DFT results

We ran PBE+D3(BJ) on LuIn₃ [Pm-3m, cubic] and found that its average electron speed at the Fermi level is 7.905 10⁵ m/s.
When AgCo [P-6m2, hexagonal] (at the lattice parameters of RhCo) is calculated with PBEsol, the average electron speed at the Fermi level is 2.892 10⁵ m/s and the maximum atom-resolved spin moment is 1.623 μB.
We ran PBE on HfRuN2 [P3m1] and found that its average electron speed at the Fermi level is 2.658 10⁵ m/s.
We ran r²SCAN on TiGe [P6₃/mmc, hexagonal] and found that its average electron speed at the Fermi level is 3.345 10⁵ m/s.
When L12 PdAu3 [Pm-3m] is calculated with PBEsol (remark: doubtful), the average electron speed at the Fermi level is 9.078 10⁵ m/s.
We ran vdW-DF-C09 on HfZrN2 [P-6m2] (+0.75% biaxial strain in the (10-10) plane) (remark: doubtful) and found that its average electron speed at the Fermi level is 4.792 10⁵ m/s.
We ran PBE on Mn2SeTe [P-4m2] (remark: not the ground state) and found that its average electron speed at the Fermi level is 1.669 10⁵ m/s and its maximum atom-resolved spin moment is 4.319 μB.
When PtAg [P6₃/mmc, hexagonal] (at the lattice parameters of CoAg) is calculated with PBEsol, the average electron speed at the Fermi level is 9.114 10⁵ m/s.
We ran PBEsol on Au2AgBi [P-6m2] (on the lattice of Au2AgSn) (remark: doubtful) and found that its average electron speed at the Fermi level is 8.821 10⁵ m/s.
We ran LDA on moncheite (platinum ditelluride) (remark: doubtful) and found that its average electron speed at the Fermi level is 5.378 10⁵ m/s.
We ran PBEsol on NiCoO₂ [R-3m, rhombohedral] ((0001) in-plane biaxial strain of +2.25%, no out-of-plane cell relaxation) and found that its average electron speed at the Fermi level is 2.192 10⁵ m/s, its elastic strain energy is 11.27 meV/atom and its half-trace of the in-plane stress tensor (compression negative) is 8.599 GPa.
When FeTi [Pm-3m, cubic] is calculated with PBEsol, the average electron speed at the Fermi level is 4.230 10⁵ m/s.
We ran PBEsol on ω-niobium and found that its average electron speed at the Fermi level is 4.653 10⁵ m/s.
We ran PBE+D3(BJ) on silver indium sulfide [P3m1, trigonal] (at the lattice parameters of AgInSe₂) (remark: doubtful) and found that its average electron speed at the Fermi level is 2.237 10⁵ m/s.
We ran r²SCAN on AuCu3-type YTl₃ and found that its average electron speed at the Fermi level is 7.101 10⁵ m/s, its arithmetic mean of the Voigt and Reuss shear moduli is 18.30 GPa, its E_Hill is 49.48 GPa, its stiffness matrix element C11 is 75.14 GPa, its stiffness matrix element C12 is 46.06 GPa and its stiffness matrix element C44 is 21.34 GPa.
When IrCo2Al [Immm] (-1.5% uniaxial strain along [100]) is calculated with LDA, the average electron speed at the Fermi level is 2.185 10⁵ m/s, the DOS spin polarization near EF is -46.10 % and the maximum atom-resolved spin moment is 1.399 μB.